DFT results

At the DFT-HSE06 level, Ba3SnO4 (I4/mmm, No. 139) (remark: without LO-TO splitting) shows a highest zone-center phonon of 509 cm-1. At the DFT-r2SCAN level, Ta2NbMo3 (P4/mmm) shows a density of states within about 0.2 eV of the Fermi level of 0.627 states/eV per atom, a Drude plasma energy (mean over directions) of 7.774 eV, a Drude plasma energy (in the basal plane) of 7.998 eV, a Drude plasma energy (along c) of 7.306 eV, a resistivity times mean free path, ρλ (mean over directions) of 7.158 10⁻¹⁶ Ω m² and a resistivity times mean free path, ρλ (in the basal plane) of 6.827 10⁻¹⁶ Ω m². At the EV93 level, PrFeSi (P4/nmm, No. 129) shows a magnetic moment of 0.0 μB/atom. According to SCAN+rVV10, CaBO3 (P1, No. 1) has a formation energy of -2.7 eV/atom. At the DFT-HSE06 level, TaCo2B2 (I4/mmm) (remark: without LO-TO splitting) shows a highest zone-center phonon of 653 cm-1. At the DFT-PBEsol level, KCdSbCl6 (P312, No. 149) ((0001) biaxial strain, ε = -1%) shows a calculated smallest direct gap of 3.419 eV. According to DFT-HSE06, ZnGaAlSO3 (P1) has a highest zone-centre vibration of the computed cell of 741.9 cm⁻¹ and an energy of mixing from ZnGaAlS4 and ZnGaAlO4 in the I-4 structure of 26.19 meV/atom. According to DFT-PBEsol, calcium trisulfide (Aea2, No. 41) (keeping the SrS3 lattice) (remark: without LO-TO splitting) has a highest zone-center phonon of 470 cm-1. At the r²SCAN-L level, Sc6As2PS3 (C2/m) shows a volume of 19 Å³/atom. According to optB86b-vdW, Rh3Cu6InSn2 (C2/m, No. 12) ([010]–[100] shear strain: +4.5%) has a calculated band gap of 0.0 eV. At the DFT-PBEsol level, KScMnCl6 (P312, No. 149) shows a lowest optical phonon at the zone centre (negative if imaginary) of 59.58 cm⁻¹. At the RS-DDH+SOC level, Mg3Zn4S7 (R3m) shows a calculated band gap of 3.8 eV. At the DFT-HSE06 level, CuZnAs (P63mc) (+0.8% biaxial strain in the (11-20) plane) (remark: without LO-TO splitting) shows a highest zone-center phonon of 227 cm-1. At the DFT-PBEsol level, Sn3P4 (P-43m, No. 215) shows a formation energy of 0.1 eV/atom. According to DFT-PBEsol, β-strontium carbodiimide (at 2 GPa) has a change in volume of -3.070 %. According to DFT-r2SCAN, Li3Au4Zn (P4/mmm, No. 123) has a density of 12.10 g/cm³, a mean distance to the nearest neighbour of 2.690 Å, a lattice constant a of 3.201 Å, a lattice constant c of 11.71 Å and a mean distance from the Li site to its first shell of neighbours of 2.829 Å. At the DFT-r2SCAN level, ordered Sn0.25Si0.75 (Pmmn, No. 59) shows a volume of 23 Å³/atom. According to PET-OMAD-S (machine-learned potential), Sc4YN5 (Immm) has a bulk modulus of 193 GPa. According to DFT-HSE06, La3LuO6 (P3m1, No. 156) (at 20 GPa) has a calculated band gap of 5.3 eV. At the DFT-HSE06 level, MgZnCd5Te7 (Cm, No. 8) (at 2 GPa) shows a calculated smallest direct gap of 1.930 eV. According to DFT-r2SCAN, CaRuRhAs2 (I-4m2, No. 119) has a volume of 19 Å³/atom. At the DFT-r2SCAN level, copper indium ditelluride (R3m, No. 160) (remark: without LO-TO splitting) shows a highest zone-center phonon of 192 cm-1. According to HSEsol, Nb2Cu3 (Immm, No. 71) has a calculated band gap of 0.0 eV. According to DFT-PBEsol, Mg6SeTe5 (R3) (remark: without LO-TO splitting) has a highest zone-center phonon of 276 cm-1.